First-principles data

Formula	Symmetry	Case	Functional	Remark	Result	lab value
In₅Ga₂P₄As₃	Cm	neutral P-site vacancy (V_{P}) (site 4 of 4), cell size N_atoms = 42	r²SCAN	-	average outward movement of the atoms coordinating the defect site -0.047 Å; largest atomic shift in the host crystal 0.713 Å	-
Ta₂V₃Mo	R3̄m	-	PET-OMAD-S (machine-learned potential)	-	Voigt–Reuss–Hill shear modulus 58.62 GPa; aggregate Young's modulus Y (VRH) 159.8 GPa; Γ-point frequency of the computational cell's topmost phonon branch 397.7 cm^-1; ΔE_mix vs. Fd3̄m TaV₂ and Fd3̄m TaMo₂ -47.91 meV atom⁻¹; ν_VRH 0.363; longitudinal sound speed in the polycrystalline material 4.932 km/s	-
CrPt2Al	P4/mmm	neutral Cr-on-Al antisite, 32-atom cell, from the pure elements	SevenNet-l3i5 (machine-learned potential)	-	formation enthalpy 1.31 eV	-
RbSnCl₃	Amm2	(010) facet, t_film = 19.0 Å	HSE06	doubtful: the cells may differ in a second way, such as a distortion that only some of them made, so their differences needn't come from the stated change	calculated band gap E_g 2.53 eV	-
Co₃GaAl₃	R3̄m	In at the Ga position (In_{Ga}), 1 out of 4	PET-OMat-S (machine-learned potential)	-	substitution energy E_sub 1.04 eV	-
Mg₂Y₃	P4/mmm	-	MEAM (force field)	-	lowest Γ-point phonon frequency excluding acoustic modes (imaginary reported as negative) 45.73 cm^-1	-
AuBiTe	-	(001) film, about 10 Å thick (on the ordered crystal's own axes)	GGA-PBEsol	-	calculated band gap E_g 0.00 eV	-
Ti₂Pt₂In	P4/mbm	(100) facet, t_film = 3.7 Å	r²SCAN	-	vacuum work function 4.16 eV	-
Mg3Rh2PdIn3	P-62m	neutral In vacancy, 27-atom cell, from the pure elements	GGA-PBEsol	-	formation enthalpy 1.92 eV	-
orthorhombic perovskite YScO₃	-	Au at the Sc position (Au_{Sc}), 1 out of 8	HSE06	-	calculated widest DOS gap near the Fermi level E_F 2.238 eV; calculated E_LUMO − E_HOMO 1.706 eV; total spin moment per cell 2 Bohr magnetons; largest atomic spin magnetic moment 0.954 Bohr magnetons	YScO3 (phase not stated): band gap = 5.8 eV (film, co-sputtered on Ge)
Na2ScSbTe4	P2/m	-	HSE06	-	calculated widest DOS gap near the Fermi level E_F 1.426 eV; calculated E_LUMO − E_HOMO 1.426 eV	-
Ti₂NiZn₅	I4/mmm	-	MACE-MPA-0 (machine-learned potential)	-	formation energy -0.19 eV/atom	-
IrCo₂Al₄	R3̄m	(0001) facet, t_film = 12.9 Å	HSE06	-	density of states N(E) averaged over approximately E_F ± 0.2 eV 0.483 states/eV per atom	-
Mn₃Co	P4/mmm	(110) facet, t_film = 3.9 Å	GGA-PBEsol	doubtful	vacuum work function 4.80 eV	-
BaCu₂Si	P6₃/mmc	(101̄0) facet, t_film = 3.6 Å	r²SCAN+SOC	doubtful	vacuum work function 3.02 eV	-
BaPbOsO₆	C2	-	GGA-PBEsol	-	calculated band gap E_g 0.56 eV	-
Ba₃MgY₃Se₈	R3̄m	neutral Mg-on-Se antisite defect (Mg_{Se}) (6-fold site), pure-element reservoirs, 30-atom supercell	PET-OMAD-S (machine-learned potential)	-	formation enthalpy 6.34 eV	-
InB₄Sb₅	Cm	neutral B-site vacancy (V_{B}) (site 2 of 2), pure-element reservoirs, 30-atom supercell	LDA	doubtful: it includes the strain energy of another functional's geometry	formation enthalpy 0.26 eV	-
HfGeTe	P4/nmm	(100) facet, t_film = 9.6 Å	GGA-PBEsol	-	density of states N(E) averaged over approximately E_F ± 0.2 eV 0.324 states/eV per atom	-
Hf₂Al	P6₃/mmc	-	r²SCAN	-	mean atomic volume 19.7 A^3/atom	-
GaS	R3̄m	Fe at the S position (Fe_{S}), 1 out of 26	r²SCAN+rVV10	doubtful	substitution energy E_sub 4.56 eV	-
NbW₃S₃Se₅	Pm	neutral S-site vacancy (V_{S}) (site 3 of 3), pure-element reservoirs, 24-atom supercell	optB88-vdW	doubtful: it includes the strain energy of another functional's geometry	formation enthalpy 3.68 eV	-
Pd₂NiAu	R3̄m	-	r²SCAN+rVV10	-	net magnetization 0.39 Bohr magnetons per atom	-
RbMgBi	P4/nmm	(100) facet, t_film = 7.4 Å	HSE06	-	electron affinity (EA) 2.88 eV	-